Calculated properties

## trigonal Ti2Hf4CN5 (P3m1)
r2SCAN+SOC results
density of states within about 0.4 eV of the Fermi level: 0.296 states/eV per atom